Simulation summary

Ga2Cu4Sc [No. 166] by r²SCAN → Cu–Ga nearest-neighbor distance 2.43 Å, shortest Cu–Cu distance 2.47 Å, Sc–Ga nearest-neighbor distance 2.85 Å
Zn3Mg3La [No. 176] by r²SCAN → DOS at EF 0.56 per eV per atom
Fe4TiHf [No. 216] by r²SCAN → net magnetic moment μ 1.19 μB/atom
SmSI-type hafnium chloronitride by r2SCAN+rVV10 → VB1–VB2 splitting 1.43 eV
NaCa2MoF8 [Cmmm] by r2SCAN+U → electron effective mass m* 0.68 m_0
IrK4H6 [No. 229], iridium-193 Mössbauer spectra by r²SCAN → Ir IS vs. Ir metal 0.44 mm/s, QS(Ir) 0.00 mm/s
CeNa2Cs3Br9 [No. 164] by HSE06 → theoretical min. direct gap 1.40 eV, theoretical band-gap energy (incl. SOC) 1.14 eV, theoretical lowest direct bandgap including spin-orbit interaction 1.14 eV
Ag2MgSrGe [No. 44] by r²SCAN → elastic stiffness constant C44 24.1 GPa, elastic stiffness constant C55 20.2 GPa, elastic stiffness constant C66 16.7 GPa
AlGaNiFe [No. 47] by r²SCAN → plasma frequency ωp 2.28 eV, root-mean-square Fermi velocity 2.78 ×10⁵ m/s, interconnect figure of merit ρλ 28.7 ×10⁻¹⁶ Ω m², min. plasma freq. 1.86 eV, highest plasma frequency ωp in any direction 2.59 eV, product of bulk resistivity and mean free path (ρ0λ) along the optimal axis 22.4 ×10⁻¹⁶ Ω m²
GaRhMnTi [No. 119] by r²SCAN → max. atomic-sphere spin moment ms 3.64 Bohr magnetons
Li4Nb3V3Sb2O16 [Cm] by r2SCAN+U → effective density of states in the valence band at 300 K 1.1e+21 per cm³, spacing between the uppermost valence band and the next one of like spin 0.18 eV, absolute VBM↑–VBM↓ separation 0.01 eV
Bi3FeZr5 [No. 189] by r²SCAN → DOS at EF 0.52 per eV per atom
C5H11N3S [No. 14] by r2SCAN+rVV10 → main component Vzz of the EFG tensor at S 21.6 ×10²¹ V/m², asymmetry parameter η of the S EFG tensor 0.56, magnitude of the S quadrupole coupling constant 36.2 MHz, frequency of the uppermost S NQR line 19.0 MHz
SnCeNa [No. 194] by r²SCAN → ρλ figure of merit along the worst transport axis 167 ×10⁻¹⁶ Ω m²
PbCs2GeBr6 [No. 225] by r2SCAN+rVV10 → formation energy -1.34 eV per atom
In3AgPd2La3 [No. 189] by r²SCAN → reflectance at a wavelength of 450 nm 47 %, reflectance at a wavelength of 550 nm 57 %, reflectance at a wavelength of 633 nm 56 %, reflectance at a wavelength of 650 nm 55 %